Calculated properties

When WMoO6 (Pmc21) is calculated with r²SCAN+rVV10 (remark: doubtful: it includes the strain energy of another functional's geometry), the enthalpy of formation is -2.15 eV per atom. We ran DFT (PBEsol) on La2NiO4 (I4/mmm) and found that its unit-cell parameter a is 3.755 Å, its c-axis lattice parameter is 12.80 Å, its density is 7.368 g/cm3 and its ⟨d_NN⟩ is 2.133 Å. In experiments on it, a = 3.87, c = 12.62 Å (K2NiF4 type, powder diffraction). In experiments on La2NiO4 (Fmmm), the density is 7.02 g/cm³ (powder, 298 K, from literature cell parameters, X-ray density). We ran DFT-LDA on Sn3S5Se (P3m1) (at 1.5 GPa) and found that its calculated smallest direct gap is 1.111 eV. We ran DFT (PBE) on ZrMnAuIn (P4mm) (+1% biaxial strain in the (110) plane) and found that its out-of-plane strain ε_⊥ for the (110) orientation is -0.714 %. When KLaV2O6 (P4/mmm) is calculated with AM05+U, the net magnetic moment μ is 0.20 μB/atom. We ran rev-vdW-DF2 on ZrH4 (C2/c) and found that its relative energy E_rel (reference: Cmcm structure) is 805.1 meV per atom. When PI3 (R-3) is calculated with GLLB-SC, the effective mass of electrons is 0.79 m₀. When YNbCoPd (Amm2) (at 6 GPa) is calculated with DFT (PBEsol), the near-Fermi-level density of states (DOS, window half-width ≈ 0.2 eV) is 0.730 states/eV per atom and the mean Fermi velocity ⟨v_F⟩ is 3.211 10⁵ m/s.